Computed values

According to DLPNO-CCSD(T)/CBS//B3LYP-D4 plus ωB97M-V/SMD solvation, the aqueous reaction HF + Si(GeH3)4 → SiF(GeH3)3 + GeH4 (undissociated molecules at 1 mol/L in pure water, no explicit solvent) (remark: checked against only a few measurements; the continuum hydrates HF too weakly) has a Gibbs energy of reaction at 25 °C of -64.9 kJ/mol.

At the RPBE + transition-state theory with a kT/h prefactor level, a regular Al-O bond near the interface of Al2O3 on cation-terminated In0.5Ga0.5As(001) (1.3 Å into the amorphous Al2O3 from interface 1, the upper cation-terminated (001) face of In0.5Ga0.5As against Al2O3, total charge 0, reaction: among the atoms of Al-O + H2, a step that breaks Ga-O, O-Al, O-Al and H-H and forms Ga-H, In-O and O-H) (remark: one path at one site in one model; a more direct path may be much lower; not checked against measurements) shows a log10 of the zero-point-corrected reverse rate per second (at 125 °C) of 2.6 and a log10 of the zero-point-corrected reverse rate per second (at 400 °C) of 7.0.